Calculated properties

- CaAu4In in Cmmm: r²SCAN mean atomic volume 19.9 A^3/atom
- LaHBr$_{2}$ in P6$_{3}$/mmc: r2SCAN+rVV10 occupation n_5d per La atom 1.8, occupation n_4f per La atom 0.2, centre of gravity of the occupied La 4f states with respect to the top of the valence band -0.82 eV, occupation n_1s per H atom 1.1, centre of gravity of the occupied H 1s states with respect to the top of the valence band -1.10 eV, occupation n_4p per Br atom 5.3
- Mg$_{3}$RuPd$_{2}$Sn$_{3}$ in P$\bar{6}$2m: r²SCAN occupation n_5p per Sn atom 3.1, band center ε_5p − E$_{F}$ of occupied Sn states -3.39 eV
- Sc4Ga2O in P21/m: r²SCAN scandium 3d density of states at the Fermi energy per eV per scandium atom 0.38, gallium 4s density of states at the Fermi energy per eV per gallium atom 0.008, gallium 4p density of states at the Fermi energy per eV per gallium atom 0.19, oxygen 2p density of states at the Fermi energy per eV per oxygen atom 0.020
- TiFe6Al6 in Immm: r²SCAN magnetic moment per atom 0.92 μB/atom
- Eu$_{3}$GdV$_{4}$O$_{16}$ in C222: r²SCAN electron m* (∥ a) 11 m0
- ordered NiSb$_{1.5}$As$_{0.5}$ in Pm: r²SCAN plasma frequency 4.53 eV, rms band velocity at the Fermi level 6.22 ×10⁵ m/s, ρ·λ 15.8 ×10⁻¹⁶ Ω m², minimum plasma frequency 3.95 eV, largest principal value of ω$_{p}$ 5.17 eV, figure of merit ρλ along the optimal transport axis 12.9 ×10⁻¹⁶ Ω m²
- Ca$_{2}$Co$_{3}$Ir$_{2}$B$_{4}$ in Fmmm: r²SCAN density of electronic states at ε$_{F}$ 0.50 per eV per atom
- Gd$_{2}$Mn$_{3}$Sb$_{4}$S$_{12}$ in P$\bar{1}$: r²SCAN theoretical dE_g^dir/d ln V 3.17 eV, normalized volume derivative of the magnetic moment, (V/M)(dM/dV) 0.07, bulk modulus under hydrostatic loading 43.6 GPa
- Na$_{3}$LaY$_{2}$Te$_{6}$ in C2/m: r2SCAN + spin-orbit coupling energy separation between the VBM and the split-off band 0.86 eV, valence-band spin splitting 0.00 meV, valence-band spin-splitting constant 0.00 eV Å, conduction-band spin splitting 0.00 meV, k-linear conduction-band spin-splitting coefficient 0.00 eV Å
- Ba$_{3}$NiSn$_{2}$O$_{9}$ in P$\bar{3}$m1: r2SCAN+U ⟨V$_{Bader}$⟩(Ba) 21.0 Å3, ⟨V$_{Bader}$⟩(Ni) 7.6 Å3, ⟨V$_{Bader}$⟩(Sn) 9.5 Å3, ⟨V$_{Bader}$⟩(O) 12.5 Å3
- AuSb$_{3}$ in R$\bar{3}$m: r2SCAN+rVV10 bandwidth of hyperbolic dispersion 0.00 eV, mean interband ε″ (800–2500 nm) 66